First-principles data

## NbTaC (P3m1, #156), (0001) slab
r2SCAN meta-GGA results
surface energy: 2.88 J/m²

## CuFeO5P (Pnma, #62)
r2SCAN+U results
shear modulus: 60 GPa
Young's modulus: 159 GPa

## Fe2GdGeC (Cmcm, #63), (112) slab
r2SCAN meta-GGA results
surface energy: 1.52 J/m²

## PbIr2Tb2 (C2/c, #15), (101) slab
r2SCAN meta-GGA results
work function: 3.67 eV

## AlTa4C3 MAX phase, (0001) slab
RPA, on RPBE's structures results
adsorption energy of CO in the RPA: -1.71 eV

## TaZrN (P4/nmm, #129), (001) slab
the study of adsorption in HSE06 (starting from r2SCAN's structures) results
adsorption energy of CO by HSE06: -0.697 eV

## Mo4Ta3Ti2 (I4/mmm, #139)
DFT-LDA results
shear modulus: 40 GPa
Young's modulus: 113 GPa

## HgMg2S3 (Fdd2, #43)
r2SCANh results
formation energy: -1.19 eV per atom